Calculated properties

crystal; symmetry; method; remark; result
Ti2Ge; P31m, trigonal; r²SCAN+SOC; -; density of electronic states g(E) within roughly 0.4 eV on either side of the Fermi level 0.641 states/eV per atom
Ca2AgAl7; P4mm, tetragonal; DFT-PBEsol; -; density of electronic states g(E) within roughly 0.4 eV on either side of the Fermi level 0.262 states/eV per atom
Ba3ZrRu2O9; P63/mmc, hexagonal; r²SCAN-L; -; density of electronic states g(E) within roughly 0.4 eV on either side of the Fermi level 0.491 states/eV per atom
ScHf2Fe9; R-3m, rhombohedral; DFT-PBEsol; doubtful: it relaxed to a cell whose proportions differ from the given one's by over 8%; "density of electronic states g(E) within roughly 0.4 eV on either side of the Fermi level 1.042 states/eV per atom; spin polarization around the Fermi energy -6.09 %; largest on-site spin moment 1.834 μB"